Simulation summary

According to HSE06-D3(BJ)//r²SCAN+rVV10, the ligand transfer F* + AlCl(CH3)2 → CH3* + AlFCl(CH3), which hands CH3 to a top Al atom (originally bonded to 2 O and 2 F; already with 2 CH3 in place of as many F) on surface-fluorinated α-Al2O3(0001), 10.2 F nm⁻² (1.37 nm² slab cell) (remark: not checked against measurements; the starting surface has a lower form) has an adsorption energy before reaction (negative if bound) of -1.61 eV and a reaction energy (from the separated reactants to the adsorbed products, before desorption) of 0.81 eV.